DFT results

Within r²SCAN+U+rVV10 shifted to the HSE06 gap, HgTiCl3 (space group P-1) is found to have a principal index of refraction at λ = 589 nm with vibration direction 46° from c of 2.08, a refractive index at 589 nm for light polarized at 53° to b of 2.16 and a refractive index at 589 nm for light polarized at 22° to a of 2.36.

alpha-AgI3O8 was studied in r²SCAN, where its calculated electronic band gap equals 2.62 eV.

Within r²SCAN, Zr2Co (space group Cmcm) is found to have a plasma frequency of 3.82 eV, an RMS Fermi velocity of 3.53 ×10⁵ m/s, a ρ_0λ product of 12.9 ×10⁻¹⁶ Ω m², a lowest Drude plasma frequency of 3.17 eV, a maximum plasma frequency of 4.66 eV and a product of resistivity and electron mean free path along the most favourable axis of 8.76 ×10⁻¹⁶ Ω m².

Ru2O2F3 (space group C2/c) was studied in r²SCAN, where its maximum local spin magnetic moment μ_spin within a sphere equals 0.16 μB and its altermagnetic stabilisation energy, min E_other − min E_AM equals -0.6 meV per magnetic atom.

NdHg (space group Pm-3m) was studied in r²SCAN, where its orbital-resolved DOS at E_F for Nd 5d (eV⁻¹ per Nd atom) equals 1.65 and its orbital-resolved DOS at E_F for Hg 5d (eV⁻¹ per Hg atom) equals 0.039.

Within r²SCAN, CsLuMo2O8 (space group P-3m1) is found to have an average partial charge on cesium by Bader partitioning of 0.91 e, an average partial charge on lutetium by Bader partitioning of 2.31 e, an average partial charge on molybdenum by Bader partitioning of 2.73 e and an average partial charge on oxygen by Bader partitioning of -1.09 e.

Within r²SCAN, BiZn2ScO6 (space group R3) is found to have a calculated electronic band gap of 1.79 eV.

Within r²SCAN, Mg2Pd4SnBi (space group R-3m) is found to have an intensity reflection coefficient at 450 nm of 47 %, an intensity reflection coefficient at 550 nm of 43 %, an intensity reflection coefficient at 633 nm of 46 % and an intensity reflection coefficient at 650 nm of 47 %.

Within r²SCAN, TlZnCrSe3 (space group P21/m) is found to have an E_above_hull of 48 meV per atom, a cohesive energy (E_coh) of 3.16 eV per atom, a mass per unit volume of 6.30 g/cc and a formation energy per atom including spin-orbit coupling of -0.692 eV per atom.

Within r²SCAN+rVV10, Rb2Pd2NpSe4 (space group C2/m) is found to have a closest Pd–Se contact distance of 2.48 Å, a closest Np–Se contact distance of 2.84 Å and a closest Rb–Se contact distance of 3.45 Å.

Within r²SCAN, Sc2CuAg (space group P4/mmm) is found to have an average partial charge on scandium by Bader partitioning of 1.51 e, an average partial charge on copper by Bader partitioning of -1.58 e and an average partial charge on silver by Bader partitioning of -1.45 e.

Within r²SCAN, YPd4GaAl2 (space group R-3m) is found to have a plasma frequency of 5.31 eV, an RMS Fermi velocity of 7.51 ×10⁵ m/s, a ρ_0λ product of 14.0 ×10⁻¹⁶ Ω m², a lowest Drude plasma frequency of 4.40 eV, a maximum plasma frequency of 5.71 eV and a product of resistivity and electron mean free path along the most favourable axis of 12.2 ×10⁻¹⁶ Ω m².

Within HSE06, Cu6VWSe8 (space group F-43m) is found to have a calculated band gap including spin-orbit coupling of 1.23 eV.

Within r²SCAN, Bi3B6O14 (space group P1) is found to have an average partial charge on bismuth by Bader partitioning of 2.11 e, an average partial charge on boron by Bader partitioning of 2.43 e and an average partial charge on oxygen by Bader partitioning of -1.49 e.

Ba2Rh3Ir2B4 (space group Fmmm) was studied in r²SCAN, where its average volume per atom equals 15.2 Å³/atom.

Within r²SCAN+rVV10, Sc7CBr12 (space group R3) is found to have a ratio of bulk modulus to shear modulus of 1.37, a v_l of 3.85 km s⁻¹, a speed of sound (transverse waves) of 2.34 km s⁻¹, an average speed of sound of 2.59 km s⁻¹, a Debye temperature (Θ_D) of 265 K and a κ_ph,min of 0.56 W m-1 K-1.

RbGaO2 (space group Pbca) was studied in r²SCAN, where its average Bader volume of Rb equals 23.4 Å^3, its average Bader volume of Ga equals 8.8 Å^3 and its average Bader volume of O equals 16.3 Å^3.

RbLiCu2Cl4 (space group I222) was studied in r²SCAN+rVV10, where its electron effective mass m* equals 0.64 m0.

Within r²SCAN, MgRhSn2 (space group Cmcm) is found to have an intensity reflection coefficient at 450 nm of 50 %, an intensity reflection coefficient at 550 nm of 53 %, an intensity reflection coefficient at 633 nm of 55 % and an intensity reflection coefficient at 650 nm of 55 %.

Within HSE06, LaIrPtSn2 (space group P4/nmm) is found to have a calculated electronic band gap of 0.00 eV.

Cs2RbSnSb2 (space group Ibam) was studied in r²SCAN+rVV10, where its interband part of Im ε(ω) at a photon energy of 3 eV equals 11 and its interband part of Im ε(ω) at a photon energy of 5 eV equals 4.7.

Ge7Si9 (space group P1) was studied in r²SCAN, where its m_h* along b equals 0.20 m0, its hole effective mass m_h* at 2° from [100] equals 0.29 m0 and its hole effective mass m_h* at 2° from the (001) normal equals 0.42 m0.

K3Sc3HfSe8 (space group R-3m) was studied in r²SCAN+rVV10 shifted to the HSE06 gap, where its RI at 589 nm (polarization ⊥ c) equals 2.89 and its index of refraction along c at a wavelength of 589 nm equals 2.45.

Within r²SCAN+rVV10, C12H13FO4 (space group P2_1) is found to have a formation energy of -0.38 eV per atom.

RbTmZnTe3 (space group Cmcm) was studied in r²SCAN+rVV10, where its a-axis hole mass m_h,a equals 0.18 m0, its m*_h,∥c equals 1.2 m0 and its m_h* along b equals 2.1 m0.

Within r²SCAN, LaCuAs2 (space group Fmm2) is found to have an occupied As 4s band center relative to the Fermi level of -10.82 eV, a 4p-projected electron count per As site in the occupied bands of 3.7 and an occupied As 4p band center relative to the Fermi level of -2.98 eV.

Within r²SCAN shifted to the HSE06 gap, SrCu2F11 (space group I4/mcm) is found to have a refractive index in the long-wavelength limit of 1.97, an optical permittivity ε_opt of 3.88, a RI at 589 nm of 2.26, an optical birefringence (λ → ∞) of 0.366, a birefringence (λ = 589 nm) of 0.631 and an absorption threshold for vertical transitions at α = 1 μm⁻¹ of 2.53 eV.

LiMgGaF6 (space group P42nm) was studied in HSE06, where its calculated smallest direct gap equals 8.76 eV and its calculated band gap including spin-orbit coupling equals 8.76 eV.

Ti3Rh4Zn (space group R-3m) was studied in r²SCAN, where its average volume per atom equals 14.4 Å³/atom.

Within r²SCAN+rVV10, Sc3In3TiSe8 (space group R-3m) is found to have an optical absorption per unit volume of a small spherical particle in water between 400 and 700 nm of 7.9 μm²/μm³ and an optical absorption per unit volume of a small spherical particle in water between 700 and 1350 nm of 3.2 μm²/μm³.

Mn2Ga4O9 (space group C2/c) was studied in HSE06, where its calculated electronic band gap equals 2.83 eV.

K4Cd2PbSn (space group Amm2) was studied in r²SCAN, where its electric field gradient V_zz at Cd equals -23.3 ×10²¹ V/m², its asymmetry parameter η of the Cd EFG tensor equals 0.19, its electric field gradient V_zz at Pb equals 14.9 ×10²¹ V/m², its asymmetry parameter η of the Pb EFG tensor equals 0.96, its electric field gradient V_zz at Sn equals -5.06 ×10²¹ V/m² and its asymmetry parameter η of the Sn EFG tensor equals 0.75.